| compound | case | theory | remark | E<sub>B</sub> of occupied level 13 (numbered from the HOMO, degenerate levels grouped) [eV] | E<sub>B</sub> of occupied level 14 (numbered from the HOMO, degenerate levels grouped) [eV] | E<sub>B</sub> of occupied level 15 (numbered from the HOMO, degenerate levels grouped) [eV] | E<sub>B</sub> of occupied level 16 (numbered from the HOMO, degenerate levels grouped) [eV] | E<sub>B</sub> of occupied level 17 (numbered from the HOMO, degenerate levels grouped) [eV] | E<sub>B</sub> of occupied level 18 (numbered from the HOMO, degenerate levels grouped) [eV] |
|---|---|---|---|---|---|---|---|---|---|
| gaseous Ni(dmap)2 | name: bis(1-dimethylamino-2-propoxo)nickel | G0W0@ωB97X-D3(BJ)//ωB97X-D3(BJ) | not checked against measurements | 12.4 | 12.5 | 13.2 | 13.9 | 14.2 | 14.4 |